Computed values

Within HSE06, Ba2Ca2P2O [No. 139] is found to have a ΔE_f of -1.78 eV/atom.
Within HSE06, RuCoPbO6(11-20) [No. 149] (5.0 Å thick film) is found to have a max. atomic spin moment m_s of 2.063 μ_B.